Simulation summary

- KNa$_{2}$SSbSe$_{3}$ (space group Cm): DFT-PBEsol polycrystalline transverse sound velocity 1.676 km/s, Debye characteristic temperature from elastic data 184.7 K
- Ni-Cd compound Ni$_{5}$Cd (space group P4/mmm): r2SCAN+SOC near-Fermi-level density of states (DOS, window half-width ≈ 0.2 eV) 1.139 states/eV per atom, maximum atom-resolved spin moment 0.779 μB, highest atom-resolved orbital moment m$_{L}$ in absolute value 0.060 μB
- Ca-Pt-Ag compound Ca$_{6}$PtAg (space group Amm2): AM05 (remark: doubtful: it includes the strain energy of another functional's geometry) formation energy per atom -0.34 eV atom⁻¹
- Nb-Ga compound NbGa$_{3}$ (space group I4/mmm), +0.8% uniaxial deformation along [001]: DFT-r2SCAN near-Fermi-level density of states (DOS, window half-width ≈ 0.2 eV) 0.141 states/eV per atom, unscreened plasma energy in the basal plane 2.064 eV, product of resistivity and electron mean free path, averaged over directions 51.85 10⁻¹⁶ Ω m², basal-plane ρλ 60.65 10⁻¹⁶ Ω m², c-axis resistivity scaling figure of merit (ρ$_{0λ}$) 40.19 10⁻¹⁶ Ω m², total energy per atom referenced to zero strain 0.797 meV atom⁻¹
- lead tantalum oxide (PbTa$_{2}$O$_{6}$) (space group P4/mmm), ε = +2.25% along [001], all other strain components zero: r2SCAN+rVV10 total energy per atom referenced to zero strain 7.996 meV atom⁻¹, uniaxial stress σ (positive in tension) 7.862 GPa
- As$_{4}$Te$_{5}$ (space group P2$_{1}$/m): rVV10 formation energy per atom 0.09 eV atom⁻¹
- Mg$_{2}$OS (space group Cmmm): DFT-r2SCAN average volume per atom 17.3 A^3/atom
- GeO$_{6}$SnTi (space group P312), fixed SnGeSiO$_{6}$ cell: DFT-r2SCAN (remark: without LO-TO splitting) highest-frequency Γ mode without LO–TO splitting 843 cm⁻¹